1. Fe7Pb in I4/mmm: r2SCAN+SOC calculated band gap 0.00 eV
2. Cs2CaMg2Te4 in C2/m: HSE06 hybrid DFT calculated band gap 2.99 eV
3. AuAl8 in I4/mmm, +1.5% biaxial strain in the (100) plane: DFT (PBEsol) calculated band gap 0.00 eV
4. Ti4NbW3Cu4 in P-1: HSE12s calculated band gap 0.00 eV
5. body-centered cubic Nb, -0.8% biaxial strain in the (110) plane: rev-vdW-DF2 calculated band gap 0.00 eV; vs expt.: unstrained Nb (Im-3m): band gap = 0 eV (a metal, no gap)
6. rhombohedral Al4C3 in R-3m, +2.25% shear strain between [0001] and [11-20]: HSE06 hybrid DFT calculated band gap 2.13 eV; vs expt.: unstrained Al4C3 (R-3m): band gap = 3.0 eV (approximate value)
7. AuCl3 in P21/c, -1% biaxial strain in the (001) plane: GLLB-SC calculated band gap 2.53 eV
8. CdZn5Se2Te4 in P3m1: GW (G0W0@r2SCAN) calculated band gap 1.41 eV
9. HfPt2S2Se4 in P3m1, at 1.5 GPa: DFT-LDA (remark: doubtful: the gap is so narrow that the bands may be crossed or inverted) calculated band gap 0.04 eV
10. MgPb3Sn2S6 in P3m1: HSE06 hybrid DFT calculated band gap 0.32 eV
11. Au7Cu2In2 in C2/m: DFT (PBEsol) calculated band gap 0.00 eV
12. Rb2PbTe2 in Ibam, +1.5% biaxial strain in the (001) plane: DFT-LDA calculated band gap 1.35 eV